DFT results

Compound	Method	Remark	Harmonic free energy of adsorption at 10 Pa (200 °C) [eV]	Harmonic free energy of adsorption at 10 Pa (300 °C) [eV]	Harmonic free energy of adsorption at 10 Pa (400 °C) [eV]
Al-terminated D0₂₃-ZrAl3(110) with adsorbed Al(CH3CH(CH2)CH3)Cl2	optB88-vdW//rev-vdW-DF2	the same calculation in rev-vdW-DF2 missed its lab check on binding energies	-0.72	-0.44	-0.16
CH3N(CH3)CHCH2 adsorbed on Al-terminated NiAl(100)	r²SCAN+rVV10//rev-vdW-DF2	the same calculation in rev-vdW-DF2 missed its lab check on binding energies	-1.16	-0.86	-0.55